formula & symmetry & system & theory & remark & surface formation energy [J/m2] \\
\hline
TlGaSe$_2$(11$\bar{1}$) & #9 & - & r2SCAN+rVV10 & - & 0.4 \\
BaSm2MnHPO2F2 & R3m & (0001) surface & DFT-r2SCAN & may be polar & 1.7 \\